Calculations on ZnO (P63mc) with Lu on 2.78% of the Zn sites (1.2×10²¹ cm⁻³) (periodic array of neutral dopants, at the undoped r2SCAN lattice, no spin-orbit coupling) with LAK on r²SCAN geometries (remark: not checked against measurements) yield a free electrons per dopant of 1.